DFT results

the reaction Rh(C2H4)2(Cp)* → Rh(C2H4)(Cp)* + C2H4* on Rh(111) precovered with 7.6 CO per nm², 1.57 nm² cell
functional: optB88-vdW//rev-vdW-DF2
remark: the same calculation in rev-vdW-DF2 missed its lab check on clean surfaces' barriers; any barrier to entering the layer is left out
energy of the activated complex relative to the reactant in the gas phase: 0.01 eV

HCOOH* → CHOH* + O* on Ru(10-15) precovered with 5.9 C2H5/nm², slab cell with a surface area of 1.35 nm²
functional: RPBE//rev-vdW-DF2
remark: the layer has a lower arrangement that the search missed; the layer rearranges into a higher form than its reference, and a lower one may exist; the search may have missed a lower arrangement of the layer
energy of the activated complex relative to the reactant in the gas phase: 2.08 eV
transition-state energy relative to that on the clean surface, both referenced to the gas phase: 1.74 eV

HCOOH* → COOH* + H* on Ir(111) precovered with 7.8 CO/nm², slab cell with a surface area of 1.03 nm²
functional: optB88-vdW//rev-vdW-DF2
remark: the same calculation in rev-vdW-DF2 missed its lab check on clean surfaces' barriers; the layer rearranges into a higher form than its reference, and a lower one may exist; any barrier to entering the layer is left out; the saddle is mainly another motion than the bond's breaking
energy of the activated complex relative to the reactant in the gas phase: 0.25 eV

N2O* → NO* + N* on Mo(110) precovered with 1.8 CH2CHCHCH2/nm², slab cell with a surface area of 1.12 nm²
functional: rev-vdW-DF2
remark: this method missed its lab check on clean surfaces' barriers; the layer has a lower arrangement that the search missed; the layer rearranges into a higher form than its reference, and a lower one may exist
energy of the activated complex relative to the reactant in the gas phase: -2.44 eV